{"formula": "orthorhombic V2NbMoO8", "sg": "No. 65", "case": "uniaxial [001] strain of +0.8%", "xc": "DFT (PBEsol)", "longest center-to-vertex distance in the V coordination polyhedron [Å]": 1.962, "average Poisson strain [%]": -0.232}
{"formula": "hexagonal Hf2P", "sg": "No. 189", "case": "(0001) biaxial strain, ε∥ = +3%, ε⊥ = 0", "xc": "DFT (PBEsol)", "D(E) averaged from about 0.2 eV below to about 0.2 eV above EF [states/eV per atom]": 0.850, "strain energy Es [meV per atom]": 34.24, "mean in-plane stress (negative in compression) [GPa]": 9.476}
{"formula": "baddeleyite-type TiO2", "sg": "No. 14", "xc": "DFT (PBEsol)", "cell parameter a [Å]": 4.784, "cell parameter along the b axis [Å]": 4.866, "cell parameter along the c axis [Å]": 5.005, "density ρ [g/cm3]": 4.624, "mean nearest-neighbour distance [Å]": 1.914, "β (conventional cell) [deg]": 100.0, "experiment": "density 4.72 g/cm³ (akaogiite)"}
{"formula": "monoclinic Si2GeP4", "sg": "No. 11", "xc": "MACE-MPA-0 (machine-learned potential)", "remark": "without LO-TO splitting", "highest phonon wavenumber at q = 0 (without LO–TO splitting) [1/cm]": 495}